DFT results

Task: estimate the GGA-PBEsol result for a film, in (110) orientation, of boron monophosphide (about 10 Å thick, with As for the outermost P).
Answer: electron affinity 4.8 eV

Task: estimate the LDA result for the (11-20) face of CaAlAs [P3m1, no. 156] (9.9 Å film).
Answer: electron affinity 3.3 eV

Task: estimate the HSE06@PBE result for a sheet of ZrSSe [P3m1] (2 layers).
Answer: electron affinity 4.8 eV

Task: estimate the GGA-PBEsol result for the (11-20) face of MgHgZnTe3 [P3m1, no. 156] (9.0 Å film).
Answer: electron affinity 3.9 eV

Q: What does GGA-PBE give for the (111) surface of Cu2O [Pn-3m] (7.4 Å film)?
A: The electron affinity is 4.3 eV.
In the lab, Cu2O (Pn-3m) shows an electron affinity of 3.1 eV (approximate value).

Task: estimate the PBE0@PBE result for the (100) face of Ga2AlNP2 [Imm2, no. 44] (5.5 Å film).
Answer: electron affinity 4.2 eV

Q: What does PBE0@PBE give for the (11-20) surface of LiGaS2 [P3m1] (11.4 Å film)?
A: The electron affinity is 3.5 eV.

Q: What does GGA-PBE give for the (0001) face of beta-trigermanium tetranitride [P6_3/m, no. 176] (4.7 Å film)?
A: The electron affinity is 5.7 eV.

Q: What does HSE06@PBE give for the (001) face of KSbSe2 [P2/c, no. 13] (6.3 Å film)?
A: The electron affinity is 3.6 eV.

Q: What does LDA give for the (010) face of SnGe2STe2 [Cm, no. 8] (4.2 Å film)?
A: The electron affinity is 4.1 eV.

Task: estimate the GGA-PBE result for the (100) face of BiSi2NbO8 [I-4m2, no. 119] (3.4 Å film).
Answer: electron affinity 5.3 eV

Q: What does revPBE give for the (11-20) surface of AuYS2 [P3m1] (8.8 Å film)?
A: The electron affinity is 3.4 eV.

Q: What does PBE+D3(BJ)+SOC give for an ultrathin sheet of 2H beta-gallium monoselenide (2 layers)?
A: The electron affinity is 3.9 eV.
As measured, GaSe (phase not stated) has an electron affinity of 3.35 eV.

Q: What does GGA-PBE give for the (101) face of cadmium indium selenide [I-42m, no. 121] (15.5 Å film)?
A: The electron affinity is 4.6 eV.

Task: estimate the GGA-PBEsol result for the (10-10) face of lanthanum yttriate [R32, no. 155] (5.2 Å film).
Answer: electron affinity 1.8 eV

Q: What does LDA give for an ultrathin sheet of 3R-moly disulfide [R3m, no. 160] (5 layers) (remark: doubtful)?
A: The electron affinity is 4.3 eV.
Measurements on MoS2 (P63/mmc) find an electron affinity of 4 eV.

Q: What does HSE03 give for an ultrathin sheet of Sn2Pt2S3Se5 (remark: doubtful)?
A: The electron affinity is 4.4 eV.

Task: estimate the HSE result for the (110) surface of AlN [Fm-3m] (7.2 Å film).
Answer: electron affinity 3.4 eV
In experiments on AlN (phase not stated), the electron affinity is 1.9 eV (clean surface, approximate).

Q: What does PBE+D3(BJ) give for the (11-20) face of ordered Cd0.5Zn0.5S [R3m, no. 160] (4.0 Å film)?
A: The electron affinity is 3.7 eV.

Task: estimate the GGA-PBEsol result for the (111) face of cubic disilver oxide [Pn-3m, no. 224] (8.1 Å film).
Answer: electron affinity 4.6 eV

Task: estimate the GGA-PBEsol result for the (110) surface of ScInN2 [P4/mmm] (4.6 Å film).
Answer: electron affinity 3.8 eV

Task: estimate the optB88-vdW result for the (101) face of TlSe-type InTlTe2 (8.1 Å film) (remark: doubtful: the cells may differ in a second way, such as a distortion that only some of them made, so their differences needn't come from the stated change).
Answer: electron affinity 3.5 eV

Task: estimate the HSE result for the (110) face of chalcopyrite beryllium silicon nitride (10.1 Å film).
Answer: electron affinity 3.3 eV

Task: estimate the GGA-PBE result for the (010) surface of Nb2AsP [Imm2] (3.4 Å film).
Answer: electron affinity 4.8 eV